DFT results

LiNbS3 in Amm2 was studied in PBEsol, where its DOS within ~0.2 eV of E_F equals 0.023 states/eV per atom.

Within r²SCAN+D3(BJ), K₂PdSe₂ in Immm is found to have a mean atomic volume of 26.3 A^3/atom.